First-principles data

HSE06 hybrid DFT gives CuPN2 (space group Pna2_1) a calculated Eg (direct) of 3.91 eV.
DFT (PBE) gives InAuMg (space group P-62m) a magnetic moment of 0.00 μB/atom.
r2SCAN+U predicts that spinel Cr2LiO4 has a magnetic moment of 0.71 μB/atom.
HSE06 hybrid DFT gives CuLi2Sb (space group F-43m) a calculated Eg (direct) of 1.94 eV.